First-principles data

- a free-standing (011) film of 3 cation layers cut from antipolar orthorhombic (Pbca) ZrO2, indexed on a 10.1 × 5.3 × 5.1 Å cell, bare: LDA on r²SCAN+rVV10 geometries (remark: not checked against measurements) energy of the crystal that it was cut from relative to the bulk monoclinic (P21/c) phase 26.4 meV per cation
- amorphous 4:2:3 indium-gallium-zinc oxide, Ga atom (bonded to 4 O at 1.83 to 1.92 Å), defect-free, melt-quenched sample 6: HSE06 on r²SCAN geometries (remark: such values missed their lab check; a learned potential made the glass) quadrupole coupling C_Q of ⁷¹Ga 21.3 MHz
- HfCl$_{4}$ adsorbed on GaN(10-10) with one OH on each top Ga and one H on each top N, adsorbed without dissociation, 1.01/nm²: r²SCAN+rVV10 shortest bond from adsorbate Hf to surface O 2.22 Å, shortest hydrogen bond (N-H···Cl, from the surface's H to the acceptor) 2.51 Å, largest change in Hf-Cl bond length on adsorption 0.210 Å
- Ti5Si3 (P63/mcm), Ti vacancy: PBEsol (remark: the same calculation in r2SCAN missed its lab check on diffusion in compounds) effective formation energy (stoichiometric crystal at 300 °C) 2.86 eV